Computed values

According to PET-MAD-S 1.6 (machine-learned potential), TaNbAl6 [C2/m] has an atomic volume of 16 Å3/atom.